Task: estimate the MACE-MPA-0 (machine-learned potential) result for PdCdHgAl [Pm].
Answer: formation energy from the elements -0.23 eV/atom

Q: What does DFT (PBE) give for MgPbO$_2$ [P4mm] (remark: doubtful: it includes the strain energy of another functional's geometry)?
A: The formation energy from the elements is -1.61 eV/atom.

Task: estimate the PBEsol+D3(BJ) result for tetragonal bismuth oxychloride [P4/nmm] (remark: doubtful: it includes the strain energy of another functional's geometry).
Answer: formation energy from the elements -1.43 eV/atom
Experimentally, BiOCl (P4/nmm) has a formation enthalpy of -366.9 kJ/mol (298.15 K).

Q: What does DFT (PBE) give for CsTlClI [P4mm]?
A: The formation energy from the elements is -1.38 eV/atom.

Q: What does r2SCAN meta-GGA give for Si7C3Ge4 [R3m] (remark: doubtful: it includes the strain energy of another functional's geometry)?
A: The formation energy from the elements is 0.39 eV/atom.

Q: What does rev-vdW-DF2 give for a 2D sheet of epsilon-molybdenum trioxide (1 layer thick)?
A: The formation energy from the elements is -2.05 eV/atom.

Task: estimate the PBE+D3(BJ) result for VSnS$_3$Se [P2$_1$/m].
Answer: formation energy from the elements -0.59 eV/atom

Q: What does DFT (PBEsol) give for MgZnHfSnO6 [R3]?
A: The formation energy from the elements is -2.46 eV/atom.

Task: estimate the DFT (PBEsol) result for LiNiOS [P3m1].
Answer: formation energy from the elements -0.92 eV/atom

Task: estimate the PET-MAD-S 1.6 (machine-learned potential) result for GaAl$_5$Sb$_2$As$_4$ [Pmm2].
Answer: formation energy from the elements -0.46 eV/atom

Q: What does SevenNet-l3i5 (machine-learned potential) give for ordered Sn$_{0.5}$Si$_{0.5}$C [P6$_3$mc]?
A: The formation energy from the elements is 0.41 eV/atom.

Q: What does DFT (PBE) give for In$_2$B$_2$As$_3$P [Fmm2]?
A: The formation energy from the elements is 0.16 eV/atom.

Task: estimate the PBE+D3(BJ) result for a sheet of Li3AlGa2S6 [C2] (1 layer).
Answer: formation energy from the elements -0.94 eV/atom

Q: What does LAK give for HfWN$_2$O$_2$ [Pc] (remark: doubtful: it includes the strain energy of another functional's geometry)?
A: The formation energy from the elements is -1.98 eV/atom.

Q: What does PW91 give for LiAlBr4 [Cmmm] (remark: doubtful: it includes the strain energy of another functional's geometry)?
A: The formation energy from the elements is -1.30 eV/atom.

Task: estimate the r2SCAN meta-GGA result for KLi3PbO4 [P-1].
Answer: formation energy from the elements -1.68 eV/atom

Q: What does PET-OMat-S (machine-learned potential) give for Y2ScInGa2N6 [Cm]?
A: The formation energy from the elements is -0.82 eV/atom.

Q: What does DFT (PBE) give for CeCu₂Ge₂ [#139]?
A: The formation energy from the elements is -0.50 eV/atom.

Task: estimate the SevenNet-l3i5 (machine-learned potential) result for Ca3As2O8 [R-3m].
Answer: formation energy from the elements -2.23 eV/atom
In experiments on Ca3As2O8 (R3c), the formation enthalpy is -3330.5 kJ/mol (298 K).

Task: estimate the PBE+D3(BJ) result for MoSeTe [Cm].
Answer: formation energy from the elements -0.46 eV/atom

Task: estimate the DFT-LDA result for rock-salt indium nitride [Fm$\bar{3}$m] (remark: doubtful: it includes the strain energy of another functional's geometry).
Answer: formation energy from the elements -0.03 eV/atom
In experiments on InN (P63mc), the formation enthalpy is -4.2 kcal/mol (298 K).

Task: estimate the rev-vdW-DF2 result for SnPtS$_2$Se$_2$ [P2/m].
Answer: formation energy from the elements -0.43 eV/atom

Q: What does r2SCAN+rVV10 give for InGa2AlO6 [R3]?
A: The formation energy from the elements is -2.35 eV/atom.

Q: What does LAK give for Ti3GeO8 [Immm] (remark: doubtful: it includes the strain energy of another functional's geometry)?
A: The formation energy from the elements is -3.00 eV/atom.